Q: What does r2SCAN+rVV10 give for β-Si3N4(0001) bearing 6.0 NH2 and 6.0 NH per nm², following the adsorption of 4.0 HCl per nm² (cell area 1.50 nm²) (remark: from a provisional projection)?
A: The baseline mean ICOHP per surviving Si–N back bond, prior to modification, surface Si that goes on to bond 1 added Cl is -8.21 eV and the ICOHP_avg,after of retained Si–N back bonds for surface Si coordinated by 1 added Cl is -8.25 eV.